Computed values

Ti5Ga11 [P4mm], Nb substituting for Ti (site 5 of 5), 10% Nb; HSE06; density of states within about 0.4 eV of the Fermi energy: 0.257 states/eV per atom